Computed values

Compound; Case; Theory; Remark; Result
solid B3N3H6 (SMILES B1NBNBN1); molecular crystal, space group P43212, 4 formula units per primitive cell; rev-vdW-DF2; "this method missed its lab check on differences between like compounds; melting and decomposition are ignored; this functional's sublimation energies depend on the pseudopotentials"; "decimal logarithm of the saturated vapour pressure in Pa at -100 °C -1.8; decimal logarithm of the saturated vapour pressure in Pa at -50 °C 1.6; decimal logarithm of the saturated vapour pressure in Pa at 0 °C 3.8; decimal logarithm of the saturated vapour pressure in Pa at 25 °C 4.6; subl. temp. (VP = 1 mmHg) 233 K"
In-Ga-Zn oxide (amorphous, 2:1:2 metal atomic ratio); "Zn atom (bonded to 4 O; 2.44 Å from the defect) at interstitial H (charge -1; as H on metal; nearest metals Zn at 1.8 Å, In at 1.9 Å, Zn at 2.4 Å, In at 3.3 Å and Zn at 3.4 Å)"; DFT (r2SCAN); "not checked against measurements; a learned potential made the glass; usually not the lowest form at this charge; without the cell's charged background, about 0.2 eV higher per unit of positive charge; with the core hole its sign may differ"; "initial-state Zn 1s core-level shift (CLS) from the mean Zn binding energy in the defect-free film -0.07 eV; Zn 1s binding energy shift in the initial-state approximation, relative to the same atom without the defect 0.09 eV"